Task: estimate the r2SCAN+rVV10 result for orthorhombic K2HgPo2 [Ibam, No. 72].
Answer: mean Bader charge (K) 0.79 e, mean Bader charge (Hg) -0.03 e and mean Bader charge (Po) -0.78 e

Task: estimate the r2SCAN+rVV10 result for monoclinic Mg2In5Bi4 [P2/m, No. 10].
Answer: band centre from the Fermi level (filled shells, Bi 6p) -2.71 eV

Task: estimate the DFT-r2SCAN result for cubic HfSn [P213, No. 198].
Answer: mean Bader basin volume (Hf) 17.6 Å³ and mean Bader basin volume (Sn) 27.3 Å³

Q: What does r2SCAN+rVV10 give for Tl3Y3HfS8 [R-3m]?
A: The mean electron effective mass is 0.64 electron masses.

Q: What does DFT-r2SCAN give for PuGeF6 [Fm-3m]?
A: The net magnetic moment is 0.0 μB per atom.

Q: What does GW (G0W0 from r2SCAN) give for double perovskite barium manganese tungstate?
A: The theoretical least direct gap is 3.19 eV, the theoretical band gap with spin-orbit coupling is 3.14 eV, the quasiparticle weight at valence top is 0.72 and the quasiparticle weight at conduction bottom is 0.78.

Q: What does r2SCAN+rVV10 give for trigonal KBiGeTe3 [P3m1, No. 156]?
A: The electrons per atom (filled shells, K 3p) is 6.0, the band centre from the valence band top (filled shells, K 3p) is -14.13 eV, the electrons per atom (filled shells, Bi 6s) is 2.0, the band centre from the valence band top (filled shells, Bi 6s) is -10.51 eV, the electrons per atom (filled shells, Bi 6p) is 2.5 and the electrons per atom (filled shells, Ge 4s) is 1.9.

Task: estimate the DFT-r2SCAN result for ScAu2Zn4 [P42/mnm].
Answer: quadrupole coupling size (Zn) 12.7 MHz and highest NQR line (Zn) 3.71 MHz

Q: What does r2SCAN+U give for triclinic ZnCoGe2O6 [P-1, No. 2]?
A: The elastic constant (C11) is 221 GPa, the elastic constant (C12) is 77.2 GPa, the elastic constant (C13) is 82.0 GPa, the elastic constant (C22) is 205 GPa, the elastic constant (C23) is 91.2 GPa and the elastic constant (C33) is 201 GPa.

Q: What does r2SCAN shifted to the HSE06 gap give for monoclinic AcCuIO6 [C2, No. 5]?
A: The refractive index at long wavelengths is 1.85, the electronic permittivity is 3.43, the refractive index at 589 nm is 1.88, the birefringence at long wavelengths is 0.079, the birefringence at 589 nm is 0.095 and the Abbe number is 35.

Q: What does DFT-r2SCAN give for tetragonal FeNi2GaN [P4/mmm, No. 123]?
A: The absorption of a small sphere in water (400 to 700 nm) is 12 μm²/μm³ and the absorption of a small sphere in water (700 to 1350 nm) is 5.8 μm²/μm³.

Q: What does DFT-r2SCAN give for Cu2InSn2 [C2/c]?
A: The plasma frequency is 5.48 eV, the rms Fermi velocity is 9.00 ×10⁵ m/s, the resistivity times mean free path is 15.9 ×10⁻¹⁶ Ω m², the lowest plasma frequency is 5.38 eV, the highest plasma frequency is 5.57 eV and the resistivity times mean free path along best axis is 14.7 ×10⁻¹⁶ Ω m².

Q: What does r2SCAN shifted to the HSE06 gap give for Cs2LiVO4 [Cmc21]?
A: The refractive index at 589 nm (along a) is 1.81, the refractive index at 589 nm (along b) is 1.80 and the refractive index at 589 nm (along c) is 1.82.

Task: estimate the DFT-r2SCAN result for orthorhombic TlSn2SbO8 [Cmmm, No. 65].
Answer: electron density of states mass 0.18 m_e, effective density of conduction states at 300 K 1.9e+18 per cm³, distance to the next conduction band 4.00 eV, hole mass 1.3 m_e, hole density of states mass 3.9 m_e and effective density of valence states at 300 K 1.9e+20 per cm³

Q: What does DFT-r2SCAN give for orthorhombic Zr3Se4 [Cmmm, No. 65]?
A: The reflectance (450 nm) is 22 %, the reflectance (550 nm) is 33 %, the reflectance (633 nm) is 56 % and the reflectance (650 nm) is 59 %.

Task: estimate the r2SCAN+rVV10 result for monoclinic VSBr [P21/m, No. 11].
Answer: hole mass within layers 2.8 m_e, hole density of states mass 1.4 m_e, effective density of valence states at 300 K 4.3e+19 per cm³, distance to the next valence band of its spin 0.55 eV and distance to the valence top of the other spin 1.46 eV

Task: estimate the DFT-r2SCAN result for tetragonal Y2ZrN3 [I4/mmm, No. 139].
Answer: volume 14 Å³ per atom

Task: estimate the DFT-r2SCAN result for tetragonal Rh4IrIn5 [P4/mmm, No. 123].
Answer: states at the Fermi level 0.30 per eV per atom

Task: estimate the r2SCAN+rVV10 result for monoclinic BaSiP2 [C2/c, No. 15].
Answer: bulk modulus 60 GPa

Q: What does r2SCAN shifted to the HSE06 gap + SOC give for rhombohedral Na4CdU3N8 [R-3m, No. 166]?
A: The refractive index at long wavelengths is 2.57, the electronic permittivity is 6.62, the refractive index at 589 nm is 2.90, the birefringence at long wavelengths is 0.555, the birefringence at 589 nm is 0.821 and the onset of direct absorption at 1 per μm is 2.17 eV.

Task: estimate the r2SCAN + SOC result for monoclinic Sr4Se3S [P2/c, No. 13].
Answer: valence split off energy 0.34 eV, valence spin splitting 0.00 meV, valence spin splitting coefficient α 0.00 eV Å, conduction spin splitting 0.00 meV and conduction spin splitting coefficient α 0.00 eV Å

Task: estimate the r2SCAN+rVV10 shifted to the HSE06 gap result for monoclinic Rb2Li2PaSe4 [C2/m, No. 12].
Answer: refractive index at 589 nm (at 4° from c) 2.11, refractive index at 589 nm (nearly perpendicular to the bc plane) 2.20 and refractive index at 589 nm (along b) 2.22

Task: estimate the DFT-r2SCAN result for monoclinic Hf4CoCuAs2 [Pm, No. 6].
Answer: formation energy -0.7 eV per atom

Task: estimate the DFT-r2SCAN result for LaPdSi2 [Cmcm].
Answer: volume 20 Å³ per atom

Task: estimate the DFT-r2SCAN result for triclinic Zn3Sn [P-1, No. 2].
Answer: width of hyperbolic range 0.00 eV and mean interband ε2 from 800 to 2500 nm 52

Task: estimate the r2SCAN+rVV10 result for monoclinic Cu2CdGeTeSe3 [Cm, No. 8].
Answer: elastic constant (C44) 32.6 GPa, elastic constant (C55) 33.3 GPa, elastic constant (C66) 14.7 GPa, elastic constant (C15) 0.2 GPa, elastic constant (C25) 0.3 GPa and elastic constant (C35) 0.3 GPa

Q: What does DFT-r2SCAN give for tetragonal LaPd2PtP [P4/nmm, No. 129]?
A: The bulk modulus is 138 GPa.

Task: estimate the DFT-r2SCAN result for BaPtV2O8 [C2/m].
Answer: distance to the next valence band 0.33 eV

Task: estimate the DFT-r2SCAN result for tetragonal LiCuAu2 [P4/mmm, No. 123].
Answer: reflectance (450 nm) 56 %, reflectance (550 nm) 63 %, reflectance (633 nm) 80 % and reflectance (650 nm) 82 %

Task: estimate the DFT-r2SCAN result for TaVRh2 [P4/mmm].
Answer: states at the Fermi level 0.67 per eV per atom

Q: What does DFT-r2SCAN give for Ag5Al7 [Pmm2]?
A: The electrons per atom (filled shells, Ag 4d) is 9.8, the band centre from the Fermi level (filled shells, Ag 4d) is -5.68 eV, the electrons per atom (filled shells, Al 3p) is 2.3 and the band centre from the Fermi level (filled shells, Al 3p) is -4.26 eV.

Q: What does DFT-r2SCAN give for cubic HfFe4Ag [F-43m, No. 216]?
A: The mean Bader basin volume (Hf) is 13.8 Å³, the mean Bader basin volume (Fe) is 13.2 Å³ and the mean Bader basin volume (Ag) is 17.8 Å³.